formula; space group; theory; remark; net moment [μB per atom]
CaAlH; P4/nmm; r²SCAN; -; 0.00
Na2GeO3; Cmc21; r²SCAN; -; 0.00
LaGeSi; P-6m2; LDA; -; 0.00
TmOBr; P4/nmm; vdW-DF-cx; 4f moments left out; 0.00
ZnC2PH6Cl; Cmc21; r²SCAN+rVV10; -; 0.00
Mg2Pt3CuBi3; P3m1; r²SCAN+rVV10; -; 0.00
Rb3HfBi3; Cm; PBE; -; 0.00
KAuMoO4; C2/c; r²SCAN+rVV10; -; 0.00
InSn2Cl5; Aea2; r²SCAN+rVV10; -; 0.00
Hg3Ta2F12; C2/m; HSE06; -; 0.00
NaPd2PtCd2; P4/mmm; r²SCAN; -; 0.00
Tl2Ti4O9; C2/m; r²SCAN; -; 0.00
Li3NbPd2; P4/mmm; r²SCAN; -; 0.00
Ti4Mo3Zn; P4mm; r²SCAN; the magnetic order is undecided; 0.16
CaSiH; Cmcm; r²SCAN+rVV10; -; 0.00
ThTl2; Imma; r²SCAN; -; 0.00
SrTiGe3; P63/mmc; r²SCAN; the magnetic order is undecided; 0.02
PON; Ima2; PBEsol; -; 0.00
Na2SO4; C2; r²SCAN; -; 0.00
CuTl2; I4/mcm; r²SCAN; -; 0.00
Ba2CuSbF2; R3m; r²SCAN+rVV10; -; 0.00
Ca3BN4; P4/mmm; PBEsol; -; 0.00
Pb4Bi2Se; R-3m; vdW-DF-cx; -; 0.00
LaI2F; P63/mmc; r²SCAN+D4; -; 0.00